First-principles data

bare a-Al<sub>2</sub>O<sub>3</sub>, surface Al atom (bonded to 3 O, and to C and Zn of the adsorbate; level with the adsorbate-free surface's top heavy atom) beside intact adsorbed ZnEt2, θ = 0.90 nm⁻² by HSE06 ΔSCF on r2SCAN+rVV10 geometries (remark: its lab check passed, but had no case like this; one small patch, and a learned potential made the glass; its calibration, in a metal, may not carry over; at best metastable, as a reacted form is lower; a bond of the surface opens) → Al 2p3/2 core-level binding energy (CLBE, from the surface's pre-adsorption vacuum level, aligned to one measured peak) 78.72 eV
(0001)-oriented AlN with three-quarters of a monolayer of fluorine atoms, referenced to the topmost aluminum layer, surface Al atom (bonded to 3 N and F; 1.8 Å below the adsorbate-free surface's top heavy atom) beside intact adsorbed pyridine, θ = 1.00 nm⁻² by r2SCAN ΔSCF on r2SCAN+rVV10 geometries (remark: its lab check passed, but had no case like this; the slab has an unscreened polarization field; the slab's own field lowers the top's lines by roughly 0.55 eV against the substrate's; its calibration, in a metal, may not carry over; a bond of the surface opens) → Al 2p3/2 core-level binding energy (CLBE, from the surface's pre-adsorption vacuum level, aligned to one measured peak) 80.81 eV
pristine Al(111), surface Al atom (bonded to 6 Al, and to C of the adsorbate; 0.6 Å above the adsorbate-free surface's top heavy atom; one of 2 alike) beside the adsorbed product of the step AlMe2* → AlMe* + Me* (earlier: AlMe3 monomer dissociates at its bond to Me), θ = 0.91 nm⁻² by RPBE ΔSCF on r2SCAN+rVV10 geometries (remark: its lab check passed, but had no case like this; the product may have lower forms) → BE(Al 2p3/2) relative to the Fermi edge with single-line experimental calibration 72.65 eV, Al 2p3/2 binding energy shift relative to the substrate peak 0.01 eV
amorphous Ta<sub>2</sub>O<sub>5</sub> with 4.7 OH groups/nm², Al atom (in CH3Al; bonded to C, and to 3 O of the surface) of the adsorbed product of the step O-H* + O-AlMe2* → (O)2AlMe* + CH4 (earlier: AlMe3 monomer binds at O-H and loses Me as CH4), θ = 0.79 nm⁻² by PBEsol ΔSCF on r2SCAN+rVV10 geometries (remark: its lab check passed, but had no case like this; one small patch, and a learned potential made the glass; the surface is metastable, as it has a lower form; its calibration, in a metal, may not carry over; the product may have lower forms) → Al 2p3/2 core-level binding energy (CLBE, from the surface's pre-adsorption vacuum level, aligned to one measured peak) 78.33 eV
clean NiSi(010) (Pnma setting, b the shortest axis), Al atom (bonded to 2 C, and to Si of the surface) of intact adsorbed AlHMe2, θ = 0.89 nm⁻² by PBEsol ΔSCF on r2SCAN+rVV10 geometries (remark: its lab check passed, but had no case like this; the thin slab distorts; the surface is metastable, as it has a lower form; partly dissociated, with a bond stretched by over 18%; its calibration, in a metal, may not carry over; at best metastable, as a reacted form is lower) → BE(Al 2p3/2) relative to the Fermi edge with single-line experimental calibration 72.54 eV
HfO<sub>2</sub>(001) (monoclinic, clean surface), Al atom (bonded to 3 C, and to O of the surface) of intact adsorbed AlMe3, θ = 0.95 nm⁻² by r2SCAN ΔSCF on r2SCAN+rVV10 geometries (remark: its lab check passed, but had no case like this; the surface is metastable, as it has a lower form; its calibration, in a metal, may not carry over; at best metastable, as a reacted form is lower) → Al 2p3/2 core-level binding energy (CLBE, from the surface's pre-adsorption vacuum level, aligned to one measured peak) 78.22 eV
pristine W(110), Al atom (bonded to 2 C and Cl, and to 3 W of the surface) of intact adsorbed AlMe2Cl, θ = 0.88 nm⁻² by RPBE ΔSCF on r2SCAN+rVV10 geometries (remark: its lab check passed, but had no case like this; its calibration, in a metal, may not carry over; at best metastable, as a reacted form is lower) → BE(Al 2p3/2) relative to the Fermi edge with single-line experimental calibration 72.75 eV
non-crystalline Si<sub>3</sub>N<sub>4</sub> with 4.3 F and 4.3 NH terminations per nm², Al atom (bonded to 3 Cl, and to N of the surface) of intact adsorbed AlCl3, θ = 0.86 nm⁻² by HSE06 ΔSCF on r2SCAN+rVV10 geometries (remark: its lab check passed, but had no case like this; one small patch, and a learned potential made the glass; the surface is metastable, as it has a lower form; its calibration, in a metal, may not carry over) → Al 2p3/2 core-level binding energy (CLBE, from the surface's pre-adsorption vacuum level, aligned to one measured peak) 79.56 eV